Computed values

Task: estimate the r2SCAN result for MgHg2SSe2 (Cm).
Answer: volume 27.2 Å³/atom

Task: estimate the PBEsol result for ScCuAlIn intermetallic (Pmmm, No. 47).
Answer: volume 17.4 Å³/atom

Task: estimate the MACE-MPA-0 (machine-learned potential) result for P2Pd3PtTe6 (P-3m1, No. 164).
Answer: volume 24.2 Å³/atom

Task: estimate the r2SCAN result for Hf4MoPd (P4/mmm).
Answer: volume 19.2 Å³/atom